DFT results

At the r2SCAN+rVV10 level, chalcopyrite BeCN2 (I-42d, #122) shows a mean atomic volume of 6.1 Å3/atom.
According to r2SCAN+rVV10, the (0 0 1) surface of Cs2C14Te3 (P1, #1) has a surface energy per unit area of 0.11 J m⁻².
At the r²SCAN level, LiSr3Ca2YMg11N12 (Cm) shows a modulus of elasticity in tension of 195 GPa.
At the GGA-PBEsol level, Tc3CO (P-3m1, #164) shows a net magnetization of 0.00 Bohr magnetons per atom.
According to a learned potential, on a structure that the potential relaxed and DFT didn't, Ba7PtTi32O72 (Pmm2, #25) has a volume of the MLFF-optimized structure without DFT optimization of 12.25 Å3/atom, a formation energy from a machine-learning potential on its own relaxed structure without DFT relaxation of -3.268 eV/atom and an energy relative to competing phases from a machine-learning potential, on a geometry optimized with the potential but not with DFT of 21 meV per atom.
At the r2SCAN+rVV10 level, K2SrTh4Mg6P6N4S (I4/mmm, #139) shows a ρ of 4.88 g cm⁻³, an energy relative to the most stable decomposition products of 48 meV per atom and a cohesive energy of the solid of 4.85 eV/atom.
At the r²SCAN level, K2Zn3H8 (P21/c, #14) shows a ρ of 2.37 g cm⁻³, an energy relative to the most stable decomposition products of 14 meV per atom and a cohesive energy of the solid of 2.08 eV/atom.
According to r²SCAN, Ba18NiHf8O36 (I4/mmm, #139) has a ΔHf of -3.27 eV/atom.
According to r²SCAN, the (1 0 0) surface of PdPtSb2Se2 (P21, #4) (slab: large) has a r²SCAN ΔE_ads(H) of -0.08 eV, a r²SCAN adsorption energy of OOH of 4.15 eV and a r²SCAN adsorption energy difference ΔE_H − ΔE_OOH of -4.23 eV.
According to r2SCAN+D4, the (0 0 1) surface of Ta2Se (P4/ncc, #130) has a surface energy per unit area of 0.16 J m⁻².
At the HSE06+D3 level, Cs2LiAlAs2 (Ibam, #72) shows a ΔHf of -0.79 eV/atom.
At the r2SCAN+U level, PbMn2Ti3O12 (P-421m) (element: O) shows an O vacancy formation energy E_vac at the surface of 0.15 eV.